Computed values

## tetragonal TaRu2Ge (space group I4/mmm), (100) surface, 8.3 Å film
r²SCAN+SOC results
surface energy: 2.42 J/m2

## tetragonal K2CdGeSe4 (space group I-4), (100) surface, 11.3 Å film
DFT (r2SCAN) results
surface energy: 0.26 J/m2

## rhombohedral NaAcTe2 (space group R-3m), (11-20) surface, 9.4 Å film
N12-SX results
remark: doubtful: it includes the strain energy of another functional's geometry
surface energy: 0.53 J/m2

## hexagonal Zr3IrGa5 (space group P-62m), (10-10) surface, 17.2 Å film
hybrid DFT (HSE06) results
remark: doubtful: it includes the strain energy of another functional's geometry
surface energy: 1.53 J/m2

## tetragonal CoCuSn4 (space group P4/mmm), (101) surface, 7.2 Å film
PET-OMat-S (machine-learned potential) results
surface energy: 0.49 J/m2

## ZrRuAl (space group Cmcm), (100) surface, 4.1 Å film
r²SCAN+SOC results
remark: doubtful: it includes the strain energy of another functional's geometry
surface energy: 2.09 J/m2

## tetragonal Mo2VO6 (space group P4_2/mnm), (001) surface, 4.2 Å film
DFT (r2SCAN) results
surface energy: 1.71 J/m2

## rhombohedral In3Al2N4As (space group R3m), (11-20) surface, 5.3 Å film
hybrid DFT (HSE06) results
remark: doubtful: it includes the strain energy of another functional's geometry
surface energy: 1.07 J/m2

## tetragonal Sc2HfIn3 (space group P4/mmm), (101) surface, 9.2 Å film
hybrid DFT (HSE06) results
remark: doubtful: it includes the strain energy of another functional's geometry
surface energy: 1.34 J/m2

## tetragonal ZrCoGe (space group P4/nmm), (100) surface, 9.5 Å film
MS0 results
remark: doubtful: it includes the strain energy of another functional's geometry
surface energy: 2.25 J/m2

## tetragonal La6AgGa (space group I4/mmm), (100) surface, 5.3 Å film
hybrid DFT (HSE06) results
remark: doubtful: it includes the strain energy of another functional's geometry
surface energy: 0.67 J/m2

## YScCS (space group R3m), (11-20) surface, 3.6 Å film
r²SCAN+D3(BJ)-ATM results
surface energy: 1.45 J/m2

## tetragonal TaNb2Mo3 (space group P4/mmm), (110) surface, 9.0 Å film
DFT (LDA) results
remark: doubtful: it includes the strain energy of another functional's geometry
surface energy: 3.01 J/m2

## monoclinic Co2SnGe (space group P2_1/c), (010) surface, 9.4 Å film
DFT (LDA) results
remark: doubtful: it includes the strain energy of another functional's geometry
surface energy: 1.74 J/m2

## triclinic W2Mo13 (space group P-1), (001) surface, 12.8 Å film
MACE-MPA-0 (machine-learned potential) results
remark: doubtful: a label or description may not fit the structure that was computed
surface energy: 3.40 J/m2

## monoclinic Ba2BiSbO6 (space group C2/m), (010) surface, 9.0 Å film
r²SCAN+D4 results
remark: doubtful: it includes the strain energy of another functional's geometry
surface energy: 1.14 J/m2

## monoclinic Ag4Cu3 (space group C2/m), (001) surface, 7.5 Å film
DFT (r2SCAN) results
surface energy: 1.07 J/m2

## orthorhombic yttrium tantalate (space group Pmn2_1), (100) surface, 7.1 Å film
MACE-MPA-0 (machine-learned potential) results
surface energy: 0.79 J/m2

## rhombohedral CdGaSbTe (space group R3m), (11-20) surface, 8.8 Å film
PET-OMAD-S (machine-learned potential) results
surface energy: 0.35 J/m2

## orthorhombic strontium zinc oxide (space group Pnma), (100) surface, 5.8 Å film
DFT (LDA) results
remark: doubtful: it includes the strain energy of another functional's geometry
surface energy: 1.37 J/m2

## tetragonal SrNi2Ga2 (space group P4/nmm), (100) surface, 8.4 Å film
DFT-PBEsol results
surface energy: 1.12 J/m2

## Nb6NiCu (space group I4/mmm), (100) surface, 11.6 Å film
HISS results
remark: doubtful: it includes the strain energy of another functional's geometry
surface energy: 2.41 J/m2

## rhombohedral La2ZnVO6 (space group R-3), (11-20) surface, 11.1 Å film
DFT (r2SCAN) results
surface energy: 1.06 J/m2

## tetragonal CsLiMgS2 (space group I-4m2), (100) surface, 8.3 Å film
DFT (r2SCAN) results
surface energy: 0.50 J/m2

## tetragonal ScNi5Al4 (space group P4/mmm), (110) surface, 8.2 Å film
SG4 results
remark: doubtful: it includes the strain energy of another functional's geometry
surface energy: 1.74 J/m2

## monoclinic Ti4W (space group P2_1/m), (001) surface, 6.9 Å film
r²SCAN+SOC results
remark: doubtful: it includes the strain energy of another functional's geometry
surface energy: 2.04 J/m2

## RhPt8Pd2 (space group C2/m), (001) surface, 5.9 Å film
hybrid DFT (HSE06) results
remark: doubtful: it includes the strain energy of another functional's geometry
surface energy: 1.80 J/m2

## rhombohedral In3Te (space group R-3m), (11-20) surface, 6.2 Å film
hybrid DFT (HSE06) results
remark: doubtful: it includes the strain energy of another functional's geometry
surface energy: 0.27 J/m2

## tetragonal Ga5As2Sb3 (space group I-4m2), (100) surface, 6.3 Å film
DFT-PBEsol results
surface energy: 0.61 J/m2

## monoclinic AuAsTe (space group C2/m), (100) surface, 5.9 Å film
DFT-PBEsol results
surface energy: 0.29 J/m2

## orthorhombic HgZnSSe (space group P222_1), (110) surface, 4.1 Å film
PET-MAD-S 1.6 (machine-learned potential) results
surface energy: 0.25 J/m2

## MgWRh2 (space group P4/mmm), (110) surface, 8.1 Å film
hybrid DFT (HSE06) results
remark: doubtful: it includes the strain energy of another functional's geometry
surface energy: 2.06 J/m2